First-principles data

1. cubic zinc telluride (space group No. 216), (111) CTB, rotation twin, repeat distance 36 Å along the normal: DFT (r2SCAN) (remark: not checked against measurements; a shift away from the gap comes only from the repetition) calculated narrowing of the energy gap E_g -0.001 eV, valence band edge shift with respect to the perfect crystal 0.005 eV, E_CBM − E_CBM(perfect crystal) 0.006 eV
2. gaseous AlH2(NMe3)⁺, singlet, cation of: dihydrido(trimethylamine)aluminium: ωB97X-D3(BJ) E_ZPE 3.753 eV
3. clean (001) surface of C54-type TiSi2, tricarbonyl(trimethylenemethane)ruthenium adsorbed on a full inhibitor layer of aniline (bound by aniline → C6H6N* + H*; 4.5 per nm²), less one molecule per cell,, cell footprint 1.57 nm²: r2SCAN+rVV10 (remark: the slab has a lower form) minimum O(molecule)–H(inhibitor) distance 2.63 angstrom, z-position of the precursor Ru relative to the top heavy atom of the undisturbed layer 1.3 angstrom, Bader charge of the adsorbate -0.04 e
4. ion-pair production in the gas phase (e + Ir(SiH3)(CO)2 → CO⁺ + Ir(SiH3)(CO)⁻ + e): r2SCAN-D4//ωB97X-D3(BJ) (remark: not checked against measurements; includes a large, rough spin-orbit shift) thermodynamic energy threshold E_thr at 0 K 14.11 eV
5. SnS monolayer (SnS structure type), at +1% biaxial strain, in a form with the polar displacement turned along the zigzag axis, on the polar form's lattice: DFT (LDA) (remark: not checked against measurements) relative energy E_rel with the polar configuration as reference 1.82 meV per 4-atom cell
6. wurtzite AlN alloyed with In at 33.3% of the cation sites, (0001) film, +3% biaxial strain, one Al32In16N48 SQS: DFT (r2SCAN) (remark: the same calculation in r2SCAN+rVV10 missed its lab check) squared thickness-mode coupling factor k_t² 11.1 %
7. HF-adsorbed rutile TiO2(110) (surface density 5.2 HF nm⁻², no preadsorbed species), simulation cell with a 1.15 nm² cross-section parallel to the surface: r2SCAN+rVV10 (remark: a rebuilt layer, which a real surface needn't reach; sensitive to the slab's thickness) initial mean Bader charge of surface Ti later bonded to 1 added F 2.33 e, mean net atomic charge (Bader) after modification, surface Ti with 1 added F neighbours 2.38 e, starting mean length of the surviving Ti–O back bonds at surface Ti to which 1 added F will be bonded 1.978 angstrom, mean interatomic distance along intact Ti–O back bonds in the modified surface, for surface Ti binding 1 added F 1.954 angstrom
8. aluminum nitride, silicon-on-nitrogen substitution (SiN), charge 0, spin 1/2, about C1 symmetry, nucleus: Al with 3 N at 1.86 to 1.89 Å and 1 Si at 2.27 Å, 2.27 Å from the atom with the most spin: hybrid DFT (HSE06) (remark: the isotropic part lacks core polarization) ²⁷Al Fermi contact coupling A_iso 107 MHz, ²⁷Al anisotropic hyperfine constant b (A∥ = a + 2b) 18.3 MHz
9. gas-phase reaction CH2CCHCCH → CHCCHCCH + H: ωB97M-V//PBE0-D3(BJ) (remark: not checked against measurements) enthalpy of reaction at 298 K 359.2 kJ/mol
10. surface reaction CH2CN_ads → CH2_ads + CN_ads on TaSi2(10-12), Si termination: harmonic transition-state theory on optB88-vdW//rev-vdW-DF2 (remark: the same calculation in rev-vdW-DF2 missed its lab check on barriers; the surface itself rearranges) log10 of the forward rate coefficient in s⁻¹ at 200 °C 9.4, log10 of the forward rate coefficient in s⁻¹ at 300 °C 10.0, log10 of the forward rate coefficient in s⁻¹ at 400 °C 10.5, base-10 logarithm of the per-site reverse rate constant in s⁻¹ at 300 °C and unit coverages 8.4
11. bixbyite indium oxide (space group No. 206), vacancy–tungsten complex (VIn–WIn), ground-state structure at each charge state q: DFT (r2SCAN) (remark: not checked against measurements) relaxation volume ΔV_rel of the 0 charge state -0.7 Å³, lowest (most negative or least positive) strain derivative of the formation energy among defect orientations, (001) biaxial tension, q = 0 -32 meV/%, maximum dE_f/dε over defect orientations for biaxial tensile strain in the (001) plane, charge state 0 28 meV/%, strain derivative of the defect formation energy for uniaxial stress along [110] (tensile strain positive), charge state 0, minimum over defect orientations -17 meV/%, highest slope of formation energy vs. tensile strain among defect orientations, uniaxial stress along [110], charge 0 33 meV/%
12. periodic bulk crystal of GaF3 (space group R-3c), etch reaction GaF3(s) + 2 CH3OH(g) → GaF(OCH3)2(g) + 2 HF(g): rev-vdW-DF2//r2SCAN+rVV10 (remark: only r2SCAN+rVV10 has a lab check's verdict) total reaction energy per atom removed 2.63 eV
13. amorphous In-Ga-Zn-O (In:Ga:Zn = 1:4:1), O atom (of those within 4 Å) whose 1s level changes most at interstitial H (charge -1): r2SCAN ΔSCF (remark: not checked against measurements; a learned potential made the glass; some sites include a lasting rearrangement of the glass; most sites probably have a lower form) site-to-site variation (1σ) in the O 1s core-level shift across 8 sites 0.51 eV
14. zinc-blende SiGe, silicon self-interstitial (Si_i), an ordered alloy, charge +2, Td symmetry, local vibrational mode: the highest of 2 found about its light atoms, mostly of atoms other than the defect's Si, 3-fold degenerate: PBEsol at r2SCAN's lattice (remark: further local modes may be missing) harmonic wavenumber for a supercell of 64 lattice sites with single-k-point sampling 418 cm-1
15. AlN in the zinc blende structure with hafnium occupying 4.17% of the cation sites and carbon 4.17% of the anion sites, fully relaxed, single Al46Hf2C2N46 SQS: HSE06 on r2SCAN+rVV10 geometries (remark: not checked against measurements) ΔE_VBM with respect to the wurtzite phase (aligned at anion sites) 0.05 eV, conduction band minimum relative to that of the wurtzite phase, anion-aligned -1.09 eV
16. second intermediate in the aqueous cleavage of the Sn-O bond of Sn(OH)3-OIn(OH)2(H2O) (a cluster model of an oxide of In, Ga, Zn or Sn, such as IGZO or ITO) by H3PO4, 3 further explicit waters, etchant at 1 mol/L, a path on which the metal first binds the new group; at this point: with the bond whole and a new group other than water on the metal: ωB97M-V/SMD//B3LYP-D4 Wiberg index of the scissile Sn–O bond to the leaving group 0.41, q_IAO(central Sn) 1.96 e, leaving O atom charge (IAO) -0.86 e
17. interstitial H in amorphous In-Ga-Zn-O with an In:Ga:Zn atomic ratio of 3:1:1, site-averaged: HISS (remark: a learned potential made the glass; not checked against measurements) lowest single-hop oxygen-to-oxygen proton migration barrier, charge +1 0.69 eV
18. Ruddlesden-Popper Sr5Ti4O13, (001) film at -1% biaxial strain, space group Ccce: r2SCAN+rVV10 (remark: not checked against measurements) effective number of neighbours coordinating titanium 6, greatest distance of any Ti atom from its ideal site 0.05 angstrom, greatest distance of any O atom from its ideal site 0.19 angstrom
19. isolated Ru atom on Co(0001) precovered with 1/4 monolayer of O: transition-state theory on RPBE (remark: not checked against measurements; functionals disagree on its spin; the added element's arrangement is assumed; the prefactor is assumed, and may be tenfold off) k_hop per path along the easiest direction (T = 25 °C) 6.4e+08 s⁻¹, k_hop per path along the easiest direction (T = 100 °C) 5e+09 s⁻¹, k_hop per path along the easiest direction (T = 250 °C) 5.8e+10 s⁻¹, k_hop per path along the easiest direction (T = 400 °C) 2.4e+11 s⁻¹
20. interstitial H near the interface of amorphous SiO2 on amorphous InGaZnO4 (model 2), 0.6 Å into the amorphous InGaZnO4 from interface 1, bonded to 1 O at charge +1, bonded to 1 In + 1 Zn at charge -1, Fermi level at the VBM of amorphous InGaZnO4, against H2 molecules: hybrid DFT (HSE06) (remark: one site in one model; not checked against measurements) defect formation energy in charge state -1 3.30 eV
21. hydroxylated wurtzite ZnO(0001) (5.6 bridging OH nm⁻²) after F substitution of 5.5 OH nm⁻², simulation cell with a 1.08 nm² cross-section parallel to the surface: r2SCAN+rVV10 (remark: the polar slab has an unscreened field) initial mean Bader charge of surface Zn later bonded to 1 added F 1.29 e, mean net atomic charge (Bader) after modification, surface Zn with 1 added F neighbours 1.32 e, starting mean length of the surviving Zn–O back bonds at surface Zn to which 1 added F will be bonded 1.943 angstrom, mean interatomic distance along intact Zn–O back bonds in the modified surface, for surface Zn binding 1 added F 1.936 angstrom
22. monoclinic gallium oxide, nitrogen-on-oxygen substitution (NO), defect charge +1, O site with CN = 3, host d(O–Ga) = 1.84–1.94 Å: DFT (r2SCAN) (remark: such values missed their lab check, which had only other elements) initial-state Ga 2p BE shift vs. pristine bulk (one atom at 2.0 Å from the defect center, lower-valued of 2 distinct environments there) 0.37 eV, mean Ga 2p BE shift vs. defect-free bulk in the initial-state approximation (2 atoms 2.0 Å from the defect centre, higher-valued of 2 groups at this distance) 0.54 eV, ΔE_B(Ga 2p) relative to the perfect crystal (initial state, mean of 2 atoms 2.9 Å from the defect centre) 0.91 eV, initial-state ΔBE(Ga 2p) vs. defect-free crystal (single atom at r = 3.1 Å from defect center) 0.65 eV
23. Ag (space group Fm-3m), free-standing 3.08 nm thick (100) film, 15 atomic layers, 300 K, current along [011]: PBEsol on rescaled r2SCAN geometries (remark: not checked against measurements) Sharvin conductance per unit width with E_F shifted by -0.2 eV 34.9 G₀/nm, Sharvin conductance per unit width with E_F shifted by -0.1 eV 35.4 G₀/nm, Sharvin conductance per unit width with E_F shifted by +0.1 eV 35.9 G₀/nm, Sharvin conductance per unit width with E_F shifted by +0.2 eV 36.3 G₀/nm
24. gaseous GeEtCl3, name: trichloro(ethyl)germane: ωB97X-D3(BJ) E_ZPE 1.926 eV